Computed values

r²SCAN+rVV10 run on 1T-NbS2 (P-3m1) finished: electric field gradient Vzz at Nb = -7.18 ×10²¹ V/m², EFG asymmetry parameter η at the Nb site = 0.00, Nb quadrupolar coupling constant CQ (absolute value) = 55.5 MHz, highest pure quadrupole resonance frequency of niobium = 9.26 MHz, electric field gradient Vzz at S = -1.39 ×10²¹ V/m², EFG asymmetry parameter η at the S site = 0.00
r²SCAN+rVV10 run on LiTl2PaSe4 (#10) finished: electric field gradient Vzz at Li = 0.012 ×10²¹ V/m², EFG asymmetry parameter η at the Li site = 0.98, Li quadrupolar coupling constant CQ (absolute value) = 0.011 MHz, highest pure quadrupole resonance frequency of lithium = 0.007 MHz, electric field gradient Vzz at Pa = -21.0 ×10²¹ V/m², EFG asymmetry parameter η at the Pa site = 0.95
r²SCAN+rVV10 run on Cs2AgNbS4 (#70) finished: electric field gradient Vzz at Cs = 2.20 ×10²¹ V/m², EFG asymmetry parameter η at the Cs site = 0.24, Cs quadrupolar coupling constant CQ (absolute value) = 0.182 MHz, highest pure quadrupole resonance frequency of cesium = 0.039 MHz, electric field gradient Vzz at Ag = -5.00 ×10²¹ V/m², EFG asymmetry parameter η at the Ag site = 0.19
r²SCAN+U+rVV10 run on Ni(NH3)2C2O4 (#15) finished: electric field gradient Vzz at N = -5.47 ×10²¹ V/m², EFG asymmetry parameter η at the N site = 0.08, N quadrupolar coupling constant CQ (absolute value) = 2.70 MHz, highest pure quadrupole resonance frequency of nitrogen = 2.08 MHz
r²SCAN+rVV10 run on Ca4As2Se (#227) finished: electric field gradient Vzz at Ca = -1.41 ×10²¹ V/m², EFG asymmetry parameter η at the Ca site = 0.00, Ca quadrupolar coupling constant CQ (absolute value) = 1.39 MHz, highest pure quadrupole resonance frequency of calcium = 0.298 MHz, electric field gradient Vzz at As = -6.54 ×10²¹ V/m², EFG asymmetry parameter η at the As site = 0.00
r²SCAN run on Sc2PdAl8 (#123) finished: electric field gradient Vzz at Sc = -0.11 ×10²¹ V/m², EFG asymmetry parameter η at the Sc site = 0.00, Sc quadrupolar coupling constant CQ (absolute value) = 0.612 MHz, highest pure quadrupole resonance frequency of scandium = 0.131 MHz, electric field gradient Vzz at Pd = 2.05 ×10²¹ V/m², EFG asymmetry parameter η at the Pd site = 0.00
r²SCAN run on HfTiCo2Cu2Al2 (P-4m2) finished: electric field gradient Vzz at Hf = -1.82 ×10²¹ V/m², EFG asymmetry parameter η at the Hf site = 0.50, Hf quadrupolar coupling constant CQ (absolute value) = 149 MHz, highest pure quadrupole resonance frequency of hafnium = 31.0 MHz, electric field gradient Vzz at Ti = 0.62 ×10²¹ V/m², EFG asymmetry parameter η at the Ti site = 0.00
r²SCAN run on CeRh2B2C (#139) finished: electric field gradient Vzz at Rh = 17.1 ×10²¹ V/m², EFG asymmetry parameter η at the Rh site = 0.00, electric field gradient Vzz at B = -1.40 ×10²¹ V/m², EFG asymmetry parameter η at the B site = 0.00, B quadrupolar coupling constant CQ (absolute value) = 1.37 MHz, highest pure quadrupole resonance frequency of boron = 0.685 MHz
r²SCAN+rVV10 run on C22H15Cl2O6P (#1) finished: electric field gradient Vzz at P = 10.5 ×10²¹ V/m², EFG asymmetry parameter η at the P site = 0.25
r²SCAN run on Ba2Zn(BO3)2 (#166) finished: electric field gradient Vzz at O = -7.38 ×10²¹ V/m², EFG asymmetry parameter η at the O site = 0.71, O quadrupolar coupling constant CQ (absolute value) = 4.57 MHz, highest pure quadrupole resonance frequency of oxygen = 1.27 MHz
r²SCAN run on Hf3Zr3MnSn2 (#189) finished: electric field gradient Vzz at Sn = 13.8 ×10²¹ V/m², EFG asymmetry parameter η at the Sn site = 0.02
r²SCAN+rVV10 run on BaPdS2 (#63) finished: electric field gradient Vzz at Ba = -11.8 ×10²¹ V/m², EFG asymmetry parameter η at the Ba site = 0.71, Ba quadrupolar coupling constant CQ (absolute value) = 67.5 MHz, highest pure quadrupole resonance frequency of barium = 36.5 MHz, electric field gradient Vzz at S = -12.7 ×10²¹ V/m², EFG asymmetry parameter η at the S site = 0.18
r²SCAN run on NiCuSi (#194) finished: electric field gradient Vzz at Ni = 1.37 ×10²¹ V/m², EFG asymmetry parameter η at the Ni site = 0.00, Ni quadrupolar coupling constant CQ (absolute value) = 5.37 MHz, highest pure quadrupole resonance frequency of nickel = 2.69 MHz, electric field gradient Vzz at Cu = -1.10 ×10²¹ V/m², EFG asymmetry parameter η at the Cu site = 0.00
r²SCAN run on BaRuRhGe2 (I-4m2) finished: electric field gradient Vzz at Ba = -14.9 ×10²¹ V/m², EFG asymmetry parameter η at the Ba site = 0.00, Ba quadrupolar coupling constant CQ (absolute value) = 85.2 MHz, highest pure quadrupole resonance frequency of barium = 42.6 MHz, electric field gradient Vzz at Ru = 2.73 ×10²¹ V/m², EFG asymmetry parameter η at the Ru site = 0.00
r²SCAN run on Y3InN (#194) finished: electric field gradient Vzz at N = -1.86 ×10²¹ V/m², EFG asymmetry parameter η at the N site = 0.00, N quadrupolar coupling constant CQ (absolute value) = 0.921 MHz, highest pure quadrupole resonance frequency of nitrogen = 0.690 MHz
r²SCAN run on TlYZnS3 (#63) finished: electric field gradient Vzz at Tl = 2.87 ×10²¹ V/m², EFG asymmetry parameter η at the Tl site = 0.34, electric field gradient Vzz at Y = 4.31 ×10²¹ V/m², EFG asymmetry parameter η at the Y site = 0.32, electric field gradient Vzz at Zn = -4.29 ×10²¹ V/m², EFG asymmetry parameter η at the Zn site = 0.10